Simulation summary

Mg6Ir2Rh, (0001) film, about 8 Å thick (on the ordered crystal's own axes), with Ag for the outermost Mg by DFT-HSE06 -> calculated electronic band gap 0.00 eV
La$_6$In$_2$Sb, (10-10) film, around 8 Å in thickness, indices relative to the ordered structure's axes, outermost In exchanged for Ga by DFT-PBEsol -> calculated electronic band gap 0.00 eV
rock-salt BaPo(110), 5.0 Å slab by sX-LDA -> calculated electronic band gap 2.25 eV
B$_2$PAs(110) (space group I-42d), 8.2 Å slab by DFT-HSE06 -> calculated electronic band gap 1.31 eV
PdNiCu (space group I4mm) by DFT-HSE06 -> calculated electronic band gap 0.00 eV
InPS$_2$Se$_2$(100) (space group C2), 8.8 Å slab by DFT (LDA) -> calculated electronic band gap 1.48 eV
MgSc$_2$Ir(110) (space group P4/mmm), 8.8 Å slab by r2SCAN+SOC -> calculated electronic band gap 0.00 eV
Ga$_4$N$_3$P(11-20) (space group R3m), 6.7 Å slab by DFT-HSE06 -> calculated electronic band gap 1.80 eV
AlVNb$_2$O$_8$ (space group Cm) by GW (G₀W₀@HSE06) -> calculated electronic band gap 3.05 eV
LaAgZn2 (space group Fm-3m), (110) surface, 7.2 Å film by DFT-r2SCAN -> calculated electronic band gap 0.00 eV
ScCo$_4$Sb$_2$(100) (space group P4$_2$/mnm), 3.6 Å slab by DFT-HSE06 -> calculated electronic band gap 0.00 eV
Mg$_3$Zn$_2$Sn(110) (space group P4/mmm), 4.7 Å slab by DFT (LDA) -> calculated electronic band gap 0.00 eV
IrPTe (space group Pmn2$_1$) by DFT-PBEsol -> calculated electronic band gap 0.29 eV
Zr2WSi2 (space group P4/mbm), (100) surface, 13.3 Å film by DFT-HSE06 -> calculated electronic band gap 0.00 eV
WMoS$_2$Te$_2$ (space group Pm), sheet, 1 layer thick by DFT-HSE06 -> calculated electronic band gap 1.78 eV
Li$_2$PtAl(110) (space group F-43m), 6.4 Å slab by HSE12s -> calculated electronic band gap 0.00 eV